Calculated properties

| Compound | Symmetry | Method | Remark | Net magnetic moment [μB/atom] |
|---|---|---|---|---|
| In3GaO6 | No. 148 | DFT-HSE06 | - | 0.0 |
| CaLa7Ta8O8N16 | No. 1 | DFT-HSE06 | - | 0.0 |
| Th4Pd15Tl | No. 123 | DFT-r2SCAN | - | 0.0 |
| Er6MnBi2 | No. 189 | r2SCAN+rVV10 | 4f moments left out | 0.1 |